DFT results

Na2PtH6 (Fm-3m, #225), (110) face, 10.2 Å film; DFT-PBEsol; ionization energy 6.1 eV
In2PSb (P3m1), (11-20) surface, 4.4 Å film; PBE+D3 (remark: doubtful: it includes the strain energy of another functional's geometry); surface energy 0.4 J/m²
Ag4WO4 (I4/mmm, #139), (110) face, 9.9 Å film; DFT-r2SCAN; ionization energy 4.9 eV
PdPt2Ni3Ge2Si (Pm, #6); DFT-PBE; computed band gap 0.0 eV